First-principles data

r2SCAN run on HfZrZn2In [Amm2] finished: nearest neighbours (Zn–Zn) = 2.50 Å, nearest neighbours (Zn–In) = 2.73 Å, nearest neighbours (Hf–Zn) = 2.85 Å, nearest neighbours (Zr–Zn) = 2.88 Å